Task: estimate the HSE06 + spin-orbit coupling result for valence-band holes in TaSiAs (space group P4/nmm).
Answer: maximum PF/τ at 300 K 1.0 ×10¹⁰ W/(m K² s), maximum PF/τ at 600 K 2.2 ×10¹⁰ W/(m K² s) and maximum PF/τ at 900 K 1.8 ×10¹⁰ W/(m K² s)

Q: What does HSE06 + spin-orbit coupling give for valence-band holes in Zn$_{2}$GaO$_{2}$N (space group Cmc2$_{1}$)?
A: The maximum PF/τ at 300 K is 11 ×10¹⁰ W/(m K² s), the maximum PF/τ at 600 K is 33 ×10¹⁰ W/(m K² s) and the maximum PF/τ at 900 K is 50 ×10¹⁰ W/(m K² s).